First-principles data

Nb1 O6 Pb2 Sn1 (P4/mmm)
functional: MACE-MPA-0 (machine-learned potential)
enthalpy of formation: -1.78 eV per atom

Be2 C1 Li2 Te1 (P4mm), at a pressure of 10 GPa
functional: PBE
mean atomic volume: 11.4 A^3/atom

TaNbN2 (Imm2)
functional: PET-OMat-S (machine-learned potential)
wavenumber of the lowest-lying optical phonon at the Brillouin zone centre (negative if imaginary): 176.8 cm-1

Mn1 S2 Zn1 (Cm), biaxial ε<sub>∥</sub> = -0.75%, (010) plane
functional: PET-OMat-S (machine-learned potential)
mean atomic volume: 21.0 A^3/atom

Cd1 Hg1 S1 Se1 (R3m), uniaxially strained by +2.4% along [0001], zero transverse strain
functional: LDA
remark: without LO-TO splitting
maximum zone-center phonon frequency (no LO-TO splitting): 252 cm-1

orthorhombic silicon disulfide, (001) in-plane biaxial strain of +2.4%, no out-of-plane cell relaxation
functional: PBE+D3(BJ)
wavenumber of the lowest-lying optical phonon at the Brillouin zone centre (negative if imaginary): 70.51 cm-1
relative permittivity ε<sub>r</sub> (electronic contribution, averaged over directions): 4.033
n<sub>avg</sub> (long-wavelength limit, mean over directions): 2.008

TiAlB4 (Pmmm)
functional: PET-OMat-S (machine-learned potential)
remark: without LO-TO splitting
maximum zone-center phonon frequency (no LO-TO splitting): 941 cm-1

In<sub>2</sub>Te<sub>5</sub> (diindium pentatelluride) (I4/m), uniaxial strain ε = +1.5% along [001]
functional: PBEsol
remark: doubtful
relative permittivity ε<sub>r</sub> (electronic contribution, averaged over directions): 16.11
n<sub>avg</sub> (long-wavelength limit, mean over directions): 4.014